First-principles data

* substitutional B at a site 4.0 Å below the Rh(110) surface, structural relaxation displaces boron from the site: r2SCAN+rVV10 on rescaled rev-vdW-DF2 geometries (remark: the same calculation in rev-vdW-DF2 missed its lab check on pure metals) ΔE for host + BH3(g) → host with B in place of one Rh + 3/2 H2(g) + Rh(s) -0.08 eV, solute segregation energy (zero at the corresponding site 5.2 Å deep, negative where this site is more stable) 0.00 eV
* B in place of one Si atom in the top plane of the Si-terminated CoSi2(111) surface: rev-vdW-DF2 (remark: this method missed its lab check on pure metals; the thin clean slab is slightly more stable with its upper planes slid) ΔE for host + BH3(g) → host with B in place of one Si + 3/2 H2(g) + Si(s) 0.25 eV
* Ta in place of one Si atom 4.5 Å below the Si-terminated hexagonal MoSi2(10-11) surface: r2SCAN+rVV10 on rescaled rev-vdW-DF2 geometries (remark: the same calculation in rev-vdW-DF2 missed its lab check on pure metals) formation energy of substitutional Ta on the Si site (referenced to the elemental solids) 1.77 eV
* Ni/Si-terminated NiSi(111) with one Ni atom 0.3 Å below the surface replaced by W, indexed with b < a < c, W off-site after relaxation: rev-vdW-DF2 (remark: this method missed its lab check on pure metals) E_sub (W from W(s), Ni to FM Ni(s)) 1.94 eV, solute segregation energy (zero at the corresponding site 4.0 Å deep, negative where this site is more stable) 0.03 eV
* substitutional Ge at a site 0.7 Å below the Mo(111) surface: RPBE on rescaled rev-vdW-DF2 geometries (remark: the same calculation in rev-vdW-DF2 missed its lab check on pure metals) formation energy of substitutional Ge on the Mo site (referenced to the elemental solids) -0.87 eV, solute segregation energy (zero at the corresponding site 5.2 Å deep, negative where this site is more stable) -1.34 eV
* substitutional Ag at a site 2.2 Å below the Ir(111) surface: r2SCAN+rVV10 on rescaled rev-vdW-DF2 geometries (remark: the same calculation in rev-vdW-DF2 missed its lab check on pure metals) formation energy of substitutional Ag on the Ir site (referenced to the elemental solids) 1.48 eV, solute segregation energy (zero at the corresponding site 4.4 Å deep, negative where this site is more stable) -0.12 eV
* one chlorine atom incorporated on the ruthenium sublattice of RuAl at 2.1 Å below the Al/Ru-terminated (110) face: RPBE on rescaled rev-vdW-DF2 geometries (remark: the same calculation in rev-vdW-DF2 missed its lab check on pure metals) substitution energy ΔE_sub (Cl source: HCl gas minus 0.5 H2, Ru sink: solid Ru) 3.66 eV, solute segregation energy (zero at the corresponding site 4.2 Å deep, negative where this site is more stable) -0.19 eV
* substitutional B at the Ti site 1.0 Å below the Si-terminated C54-TiSi2(111) surface, B relaxes to an off-site position, axes chosen so that a < b < c: r2SCAN+rVV10 on rescaled rev-vdW-DF2 geometries (remark: the same calculation in rev-vdW-DF2 missed its lab check on pure metals; the clean surface is partly reconstructed; a host atom moved far off its site) ΔE for host + BH3(g) → host with B in place of one Ti + 3/2 H2(g) + Ti(s) 2.25 eV
* substitutional Mg at a site 4.1 Å below the Cu(111) surface: rev-vdW-DF2 (remark: this method missed its lab check on pure metals) formation energy of substitutional Mg on the Cu site (referenced to the elemental solids) -0.09 eV
* Si in place of one Ru atom 2.1 Å below the Ru(0001) surface: r2SCAN+rVV10 on rescaled rev-vdW-DF2 geometries (remark: the same calculation in rev-vdW-DF2 missed its lab check on pure metals) formation energy of substitutional Si on the Ru site (referenced to the elemental solids) -0.72 eV, solute segregation energy (zero at the corresponding site 4.2 Å deep, negative where this site is more stable) -0.37 eV
* one tungsten atom incorporated on the titanium sublattice of Ti5Si3 at 3.8 Å below the Si/Ti-terminated (0001) face: RPBE on rescaled rev-vdW-DF2 geometries (remark: the same calculation in rev-vdW-DF2 missed its lab check on pure metals; not fully relaxed) formation energy of substitutional W on the Ti site (referenced to the elemental solids) 0.51 eV
* substitutional N at a top-layer Al site of the Al/Sc-terminated Al3Sc(111) surface, structural relaxation displaces nitrogen from the site: BEEF-vdW on rescaled rev-vdW-DF2 geometries (remark: the same calculation in rev-vdW-DF2 missed its lab check on pure metals) ΔE for host + NH3(g) → host with N in place of one Al + 3/2 H2(g) + Al(s) 0.52 eV, solute segregation energy (zero at the corresponding site 4.9 Å deep, negative where this site is more stable) -0.63 eV
* P in place of one Si atom 0.4 Å below the Si-terminated TaSi2(10-12) surface: BEEF-vdW on rescaled rev-vdW-DF2 geometries (remark: the same calculation in rev-vdW-DF2 missed its lab check on pure metals) ΔE for host + PH3(g) → host with P in place of one Si + 3/2 H2(g) + Si(s) -0.98 eV, solute segregation energy (zero at the corresponding site 4.2 Å deep, negative where this site is more stable) -0.77 eV
* Si-terminated tetragonal WSi2(112) with B substituted for one first-layer Si atom, structural relaxation displaces boron from the site: rev-vdW-DF2 (remark: this method missed its lab check on pure metals) ΔE for host + BH3(g) → host with B in place of one Si + 3/2 H2(g) + Si(s) -0.39 eV, solute segregation energy (zero at the corresponding site 4.4 Å deep, negative where this site is more stable) -0.97 eV
* Mo_Ti in a-Ti38B25N37, averaged over sites: RPBE on r2SCAN geometries (remark: not checked against measurements; a learned potential made the glass) substitution energy relative to bulk Mo and bulk Ti 1.97 eV